First-principles data

According to DD-r2SCANH, Hf2ZrTi2S10 [P-3m1] has a calculated largest Eg near the Fermi energy of 1.107 eV and a calculated highest occupied to lowest unoccupied eigenvalue gap of 1.107 eV.

According to DFT (LDA), Pb₃SnSe₂Te₂ [#1] has a calculated largest Eg near the Fermi energy of 0.234 eV and a calculated highest occupied to lowest unoccupied eigenvalue gap of 0.234 eV.

According to hybrid DFT (HSE06), a neutral Pb interstitial in Ba2PbB6O12 [R-3] (42-atom cell) has a calculated largest Eg near the Fermi energy of 1.477 eV and a calculated highest occupied to lowest unoccupied eigenvalue gap of 1.477 eV.

At the HSE12s+SOC level, In₂AlP₃ [#20] shows a calculated largest Eg near the Fermi energy of 2.213 eV and a calculated highest occupied to lowest unoccupied eigenvalue gap of 2.213 eV.

At the DFT (r2SCAN) level, Sr₃PbTe₄ [#47] shows a calculated largest Eg near the Fermi energy of 1.982 eV and a calculated highest occupied to lowest unoccupied eigenvalue gap of 1.982 eV.

According to hybrid DFT (HSE06), Ba₃OS₂ [#164] has a calculated largest Eg near the Fermi energy of 3.114 eV and a calculated highest occupied to lowest unoccupied eigenvalue gap of 3.114 eV.

At the DFT (r2SCAN) level, Ag3VTe4 [P-43m] shows a calculated largest Eg near the Fermi energy of 0.629 eV and a calculated highest occupied to lowest unoccupied eigenvalue gap of 0.629 eV.

At the hybrid DFT (HSE06) level, As substituting for Se (site 1 of 2) in Zn5SSe2Te2 [Cm] (1 in 6) shows a calculated largest Eg near the Fermi energy of 1.853 eV and a calculated highest occupied to lowest unoccupied eigenvalue gap of 0.000 eV.

According to r2SCAN+D3(BJ)-ATM, RbPS₃ [#71] has a calculated largest Eg near the Fermi energy of 2.174 eV and a calculated highest occupied to lowest unoccupied eigenvalue gap of 2.174 eV.

At the hybrid DFT (HSE06) level, As substituting for Se in a sheet of BeSe (5.56% As) shows a calculated largest Eg near the Fermi energy of 3.424 eV and a calculated highest occupied to lowest unoccupied eigenvalue gap of 0.000 eV.

At the DFT (PBEsol) level, Te at the S position (site 4 of 4) in K₄PdP₂S₈ [#2] (substituted fraction x = 1/16) shows a calculated largest Eg near the Fermi energy of 1.518 eV and a calculated highest occupied to lowest unoccupied eigenvalue gap of 1.518 eV.

At the hybrid DFT (HSE06) level, Sb at the P position (site 1 of 6) in Ga₇P₆As [#8] (substituted fraction x = 1/12) shows a calculated largest Eg near the Fermi energy of 2.015 eV and a calculated highest occupied to lowest unoccupied eigenvalue gap of 2.015 eV.